ilmenite-type ZnGeO3 was studied in r2SCAN, where its bandgap temperature coefficient dE_g/dT at 300 K equals -0.78 meV/K, its zero-point renormalisation (ZPR) of E_g equals -522 meV, its ΔE_g at 300 K relative to the static-lattice gap equals -644 meV, its change in band gap from 0 to 300 K equals -122 meV and its mean optical dielectric constant equals 4.00.

Within r2SCAN, cubic ZnO2 is found to have a bandgap temperature coefficient dE_g/dT at 300 K of -0.90 meV/K, a zero-point renormalisation (ZPR) of E_g of -933 meV, a ΔE_g at 300 K relative to the static-lattice gap of -1053 meV, a change in band gap from 0 to 300 K of -120 meV and a mean optical dielectric constant of 3.80.

Within r2SCAN, monoclinic AlNbO4 is found to have a bandgap temperature coefficient dE_g/dT at 300 K of -0.53 meV/K, a zero-point renormalisation (ZPR) of E_g of -664 meV, a ΔE_g at 300 K relative to the static-lattice gap of -741 meV, a change in band gap from 0 to 300 K of -77 meV and a mean optical dielectric constant of 3.90.

Within r2SCAN, BiMg2InO6 [R3, No. 146] is found to have a thermal-expansion term (dE_g/dT)_TE at 300 K of -0.10 meV/K, a thermal-expansion term of the zero-point band-gap renormalisation of -38 meV and a band gap shift at 300 K due to zero-point and thermal lattice expansion of -54 meV.

Within r2SCAN, Mg6TiO8 [Fm-3m, No. 225] is found to have a thermal-expansion term (dE_g/dT)_TE at 300 K of -0.03 meV/K, a thermal-expansion term of the zero-point band-gap renormalisation of -8 meV and a band gap shift at 300 K due to zero-point and thermal lattice expansion of -12 meV.

Within r2SCAN, Ga7BN8 [Cm, No. 8] is found to have a thermal-expansion term (dE_g/dT)_TE at 300 K of -0.08 meV/K, a thermal-expansion term of the zero-point band-gap renormalisation of -50 meV and a band gap shift at 300 K due to zero-point and thermal lattice expansion of -60 meV.

RbBC4N4 [I41/a, No. 88] was studied in r2SCAN (remark: The slope is steeper than 3 meV/K, far beyond any that we have tested, so it's doubtful), where its electron-phonon contribution to the band gap temperature coefficient at 300 K (fixed lattice) equals -3.18 meV/K, its zero-point vibrational correction to the bandgap without lattice expansion equals -912 meV and its electron-phonon renormalization of the band gap at 300 K (fixed lattice) equals -1614 meV.

SrSi6N8 [Imm2, No. 44] was studied in r2SCAN, where its bandgap temperature coefficient dE_g/dT at 300 K equals -0.69 meV/K, its zero-point renormalisation (ZPR) of E_g equals -486 meV, its ΔE_g at 300 K relative to the static-lattice gap equals -612 meV, its change in band gap from 0 to 300 K equals -126 meV and its mean optical dielectric constant equals 4.30.

cubic Mg2Ge was studied in r2SCAN, where its bandgap temperature coefficient dE_g/dT at 300 K equals -0.13 meV/K, its zero-point renormalisation (ZPR) of E_g equals -32 meV, its ΔE_g at 300 K relative to the static-lattice gap equals -57 meV, its change in band gap from 0 to 300 K equals -25 meV and its mean optical dielectric constant equals 13.00. Experimentally, it has an electronic permittivity of 13.9.

Within r2SCAN, chalcopyrite-type BeSiP2 is found to have a thermal-expansion term (dE_g/dT)_TE at 300 K of 0.04 meV/K, a thermal-expansion term of the zero-point band-gap renormalisation of 18 meV and a band gap shift at 300 K due to zero-point and thermal lattice expansion of 23 meV.

Within r2SCAN, CuCd2GaSe4 [I-42m] is found to have a bandgap temperature coefficient dE_g/dT at 300 K of -0.21 meV/K, a zero-point renormalisation (ZPR) of E_g of -49 meV, a ΔE_g at 300 K relative to the static-lattice gap of -89 meV, a change in band gap from 0 to 300 K of -40 meV and a mean optical dielectric constant of 8.20.

Within r2SCAN, chalcopyrite AgAlTe2 is found to have a thermal-expansion term (dE_g/dT)_TE at 300 K of -0.09 meV/K, a thermal-expansion term of the zero-point band-gap renormalisation of -18 meV and a band gap shift at 300 K due to zero-point and thermal lattice expansion of -33 meV.